According to DD-RSH-CAM+SOC, germanium oxide (GeO₂) (space group No. 12) (-0.5% uniaxial strain along [001]) has a calculated band gap of 9.45 eV. Experiment gives unstrained GeO2 (amorphous) an optical gap of 5.63 eV.
At the SCAN0 level, He (space group Im-3m) (at 2 GPa) shows a calculated band gap of 22.33 eV.
According to HSE03, MoRu8 (space group I4/mmm) has a calculated band gap of 0.00 eV.
According to HISS, the sodium chromium hafnium telluride NaCrHfTe₄ (space group No. 8) (spins ferromagnetic) has a calculated band gap of 0.62 eV.